* wurtzite ZnO with Cd on 33.3% of the cation sites, stress-free, one quasi-random Zn32Cd16O48 cell: r²SCAN (remark: not checked against measurements) open-circuit longitudinal sound velocity along the c axis 5.62 km/s
* wurtzite GaN alloyed with Lu at 50% of the cation sites, stress-free, one quasi-random Ga24Lu24N48 cell: LDA (remark: not checked against measurements) open-circuit longitudinal sound velocity along the c axis 4.97 km/s
* w-GaN:Sc with Sc at 33.3% of cation sites, filling adjacent (0001) cation layers successively, stress-free, Ga32Sc16N48 cell: LDA (remark: not checked against measurements) open-circuit longitudinal sound velocity along the c axis 7.58 km/s
* wurtzite Al0.67Sc0.33N with Be on 12.5% of the cation sites and compensating vacancies on 4.17% of the N sites, stress-free, one quasi-random Al26Sc16Be6N46 cell: LDA open-circuit longitudinal sound velocity along the c axis 8.25 km/s
* wurtzite GaN with B on 4.17% of the cation sites, (0001) film at -3% biaxial strain, one quasi-random Ga46B2N48 cell: r2SCAN+rVV10 (remark: not checked against measurements) open-circuit longitudinal sound velocity along the c axis 8.68 km/s
* (Zn, Sn)-codoped w-GaN with Zn on 16.7% and Sn on 16.7% of cation sites, stress-free, one quasi-random Ga32Zn8Sn8N48 cell: GGA-PBEsol (remark: not checked against measurements; the gap is narrow, which makes responses unsure) open-circuit longitudinal sound velocity along the c axis 7.27 km/s
* wurtzite AlN with Mg on 16.7% of the cation sites and Hf on 16.7% of the cation sites, (0001) film at +2% biaxial strain, one quasi-random Al32Mg8Hf8N48 cell: LDA (remark: not checked against measurements) open-circuit longitudinal sound velocity along the c axis 7.23 km/s
* wurtzite-phase AlN, stress-free: HSE open-circuit longitudinal sound velocity along the c axis 11.17 km/s